| compound | space group | case | theory | calculated energy gap [eV] |
|---|---|---|---|---|
| trigonal AlCuPt | #164 | - | GGA-PBEsol | 0.0 |
| triclinic GeHfO7SiSn | #1 | -3.6% [001] uniaxial strain | sX-LDA | 3.8 |